## orthorhombic La3Si3Sb (No. 63)
r2SCAN meta-GGA results
remark: the magnetic order is undecided
net magnetic moment μ: 0.0 Bohr magnetons per atom

## MgOs2O6 (P42/mnm), (110) surface
r2SCAN meta-GGA results
work function Φ: 5.7 eV

## cubic zinc thiogallate(211) surface (No. 227)
r2SCAN meta-GGA results
surface energy: 0.4 J/m^2

## tetragonal Ba3Ta4ReO15 (No. 127)
HSE06 hybrid DFT results
theoretical band gap: 0.0 eV

## Re9Ge (Amm2)
r2SCAN meta-GGA results
net magnetic moment μ: 0.0 Bohr magnetons per atom

## triclinic BaHfSnTe5 (No. 1)
r2SCAN meta-GGA results
heat of formation: -0.9 eV per atom

## monoclinic CdCr2S3(010) surface (No. 9)
r2SCAN meta-GGA results
surface energy: 0.5 J/m^2

## monoclinic Ga5RuO4 (No. 12)
r2SCAN meta-GGA results
crystallographic density Dx: 7.07 g/cm³
energy relative to competing phases: 80 meV per atom
DOS(EF): 0.05 per eV per atom